Calculated properties

[DFT (r2SCAN)] a-In–Ga–Zn–O with cation ratio In:Ga:Zn = 10:1:1, O atom (bonded to 2 In and 1 Ga; 1.96 Å from the defect) at interstitial H (charge -1; as a hydroxyl; nearest metals In at 2.6 Å, Ga at 2.7 Å, In at 2.7 Å, In at 3.1 Å and Zn at 3.2 Å) (remark: not checked against measurements; a learned potential made the glass; metals trap two of the electrons, and in HSE06 such forms are almost never as stable as charge +1; includes a lasting rearrangement of the glass; without the cell's charged background, about 0.2 eV higher per unit of positive charge; with the core hole its sign may differ): initial-state oxygen 1s core-electron binding energy minus its mean value in the film without defects = -0.03 eV, O 1s binding energy shift without final-state effects, relative to the same atom in the absence of the defect = 0.08 eV